First-principles data

ZnTe, Mg on the Zn site, neutral, defect concentration 1 × 10²⁰ cm⁻³ | HSE06 (partly with r2SCAN force constants) + T-matrix and Boltzmann transport (remark: the same calculation in r2SCAN missed its lab check; the change in the bonds probably reaches beyond the atoms calculated) | lattice thermal conductivity at 200 K 24.7 W/(m K) | lattice thermal conductivity at 400 K 11.6 W/(m K) | lattice thermal conductivity at 600 K 7.09 W/(m K)
Ge4Se3S (space group P-1), interstitial Ar, an ordered alloy | r2SCAN+rVV10 (remark: the guest may have taken a host atom's site; this charge state isn't settled) | distance from the Ar atom to its nearest neighbour, Ge (charge 0) 2.99 Å
clean Mo(110), gain peak (mostly the umbrella of CH3 bonded to three Mo) in the infrared difference spectrum (after less before, reacting groups only, field normal to the surface, 20 cm-1 line width) of the step Pt(MeCp)Me3 → Pt(MeCp)Me2* + Me*, cell area 1.1 nm² | r2SCAN+rVV10 (remark: such values missed their lab check in r2SCAN+rVV10; other bonds also changed, which the equation doesn't show; the product may have lower forms) | harmonic wavenumber 1292 cm-1
TaN (space group P-62m), Cr on Ta's site, the lowest of the inequivalent sites | DFT-r2SCAN | Bader charge of Cr 1.05 e | magnetic moment of Cr 2.11 μB | relaxation volume -2.7 Å³ | shortest Cr-N distance 1.98 Å